crystal & space group & system & method & remark & binding energy to the dislocation in charge state +1 (positive = attractive) [eV] \\
\hline
indium(III) phosphide (InP) & #216 & Ge_In substitutional defect in the In core of a pure-edge Lomer dislocation, Burgers vector 1/2⟨110⟩, line along ⟨110⟩, glide plane (001), core structure: 5/7 ring, one defect per 16.7 Å of line & dielectric-dependent r2SCAN hybrid on r2SCAN geometries & the same calculation in r2SCAN missed its lab check in Si; includes the potential of a charged line, which depends on the cell; the crystal between the cell's cores is strongly sheared & 1.30 \\
zinc(II) sulfide (ZnS) & #216 & interstitial Ag at the perfect screw dislocation, Burgers vector 1/2⟨110⟩, line along ⟨110⟩, core structure: shuffle set, in the middle of a six-membered ring, one defect per 15.2 Å of line & dielectric-dependent r2SCAN hybrid on r2SCAN geometries & the same calculation in r2SCAN missed its lab check in Si; the core shifts or is rebuilt, so it depends on the defects' spacing & 1.28 \\